DFT results

* Ge hopping along Si⁰-Si²⁺-O at a rough Si(001)/SiO2 interface (entry 26: Si-Si 2.38 Å, Si-O-Si 142°): PET-MAD (a learned potential) formation energy (reference: atom in c-Si) 3.98 eV, total-energy change for the migration step -1.59 eV
* P hop along Si(III)-O-Si(IV) (thick rough SiO2/Si(001) interface, model E, across site 7, θ(Si-O-Si) = 129°, strain ε = +4.0%): HSE06 (CP2K, on a learned potential's structure) formation energy (reference: atom in c-Si) 2.35 eV, E_mig 1.72 eV